Calculated properties

1. trigonal ZnPdTeO6 [P-31c], hole carriers: r²SCAN+SOC Seebeck coefficient at 900 K (doping 1e+18 per cm³) 851 μV/K, Seebeck coefficient at 900 K (doping 1e+19 per cm³) 653 μV/K, Seebeck coefficient at 900 K (doping 1e+20 per cm³) 454 μV/K, Seebeck coefficient at 900 K (doping 1e+21 per cm³) 254 μV/K
2. orthorhombic InSbSe3 [Cmc21], mobile electrons: HSE06+SOC Seebeck coefficient at 900 K (doping 1e+18 per cm³) -217 μV/K, Seebeck coefficient at 900 K (doping 1e+19 per cm³) -324 μV/K, Seebeck coefficient at 900 K (doping 1e+20 per cm³) -170 μV/K, Seebeck coefficient at 900 K (doping 1e+21 per cm³) -97 μV/K
3. beta-AgGaO2, hole carriers: r²SCAN+SOC (remark: The undoped crystal's own electrons and holes change the coefficient by 10 μV/K or more up to 10¹⁹ per cm³ at 600 K and up to 10²⁰ at 900 K, and the second set's often at heavier doping and lower temperature too. Those values, of which some even have their sign reversed, hang on the gap, and on giving electrons and holes the same relaxation time. r2SCAN usually makes a gap too narrow. HSE06 gives these bands a gap of 1.78 eV; The holes are so heavy that they may hop rather than move in bands, which the calculation assumes) Seebeck coefficient at 900 K (doping 1e+18 per cm³) -308 μV/K, Seebeck coefficient at 900 K (doping 1e+19 per cm³) -289 μV/K, Seebeck coefficient at 900 K (doping 1e+20 per cm³) 357 μV/K, Seebeck coefficient at 900 K (doping 1e+21 per cm³) 285 μV/K
4. orthorhombic Ca3(BH4)3(BO3) [Cmc21], mobile electrons: HSE06+SOC Seebeck coefficient at 900 K (doping 1e+18 per cm³) -631 μV/K, Seebeck coefficient at 900 K (doping 1e+19 per cm³) -434 μV/K, Seebeck coefficient at 900 K (doping 1e+20 per cm³) -242 μV/K, Seebeck coefficient at 900 K (doping 1e+21 per cm³) -86 μV/K